Simulation summary

- fluorinated monoclinic HfO2(001), with 7.6 bridging F per nm², then modified (O replaced by 2 F: 5.7 per nm²), recoil ejection of F from the surface, kick along the outward normal to the F atom, which has 3 F-Hf bonds to the surface and lies 2.37 Å below the highest atom, 1.06 nm² cell at 0 K: r²SCAN+rVV10 on r²SCAN geometries (remark: not checked against measurements) unrelaxed removal energy of neutral F (all atoms fixed) 7.50 eV
- H-terminated Si(111) (one H per surface Si) after addition of 5.2 HCl per nm², recoil ejection of SiHCl2 from the surface, kick along the outward normal to the group SiHCl2 as a whole, which has 1 Si-Si bond to the surface and whose Si lies 2.82 Å below the highest atom, 1.15 nm² cell at 0 K: r²SCAN+rVV10 on r²SCAN geometries (remark: the same calculation in r2SCAN missed its lab check on differences between elements' cohesive energies) energy cost of removing a neutral SiHCl<sub>2</sub> group with both fragment and surface held rigid 3.24 eV
- initially bare TiN(100), then modified (N replaced by O: 8.4 per nm²), recoil ejection of TiO from the surface, kick along the outward normal to the group TiO as a whole with ligands that it shared with its neighbours, which has 2 Ti-N, 2 Ti-O and 4 O-Ti bonds to the surface and whose Ti lies 0.36 Å below the highest atom, 0.71 nm² cell at 0 K: PBEsol on r²SCAN geometries (remark: not checked against measurements) energy cost of removing a neutral TiO group with both fragment and surface held rigid 11.63 eV